DFT results

crystal; space group; theory; result
LaAu2Si; Cmcm, #63; r²SCAN; "Re ε_r at 633 nm wavelength 4.3; optical dielectric constant (imaginary part, 633 nm) 20"
Mg3Ga7; C2/m; r²SCAN; "intraband plasma frequency 7.95 eV; root mean square (RMS) electron velocity on the Fermi surface 11.4 ×10⁵ m/s; interconnect figure of merit ρλ 9.40 ×10⁻¹⁶ Ω m²; lowest Drude plasma frequency 7.56 eV; largest principal plasma frequency 8.28 eV; ρλ along the most favorable axis 8.66 ×10⁻¹⁶ Ω m²"
Cs2NbI2Cl4; I4/mmm; r²SCAN+rVV10; effective mass of electrons 2.40 m_e
Y2Ni2Ge; C2/c, #15; r²SCAN; formation energy from the elements -0.6 eV atom⁻¹
Tl3Y3PaS8; R-3m, #166; r²SCAN+rVV10; "EFG tensor eigenvalue V_zz for Tl -7.12 ×10²¹ V/m²; Tl quadrupolar asymmetry parameter η_Q 0.18; EFG tensor eigenvalue V_zz for Y 2.30 ×10²¹ V/m²; Y quadrupolar asymmetry parameter η_Q 0.01"
Ca3Ag2Zn2Sb4; P-3m1, #164; r²SCAN+rVV10; "450 nm reflectance 53 %; 550 nm reflectance 52 %; 633 nm reflectance 45 %; 650 nm reflectance 44 %"
HfTaCo4; F-43m, #216; r²SCAN; D(E_F) 0.80 per eV per atom
Ba2BiV3O11; P21/c; HSE06; theoretical E_g 4.5 eV